DFT results

DFT-r2SCAN run on BaPtZn2Ge (I4mm) finished: density of states N(E) averaged over approximately EF ± 0.2 eV = 0.382 states/eV per atom, orientationally averaged unscreened plasma frequency = 4.367 eV, basal-plane Drude plasma energy ħω_p = 4.036 eV, free-carrier plasma energy in the c direction = 4.963 eV, product of resistivity and electron mean free path, averaged over directions = 18.60 10⁻¹⁶ Ω m², bulk resistivity × MFP, basal plane = 18.65 10⁻¹⁶ Ω m²
PBEsol+D3 run on InGa2AsSb2 (P3m1) finished: density of states N(E) averaged over approximately EF ± 0.2 eV = 0.071 states/eV per atom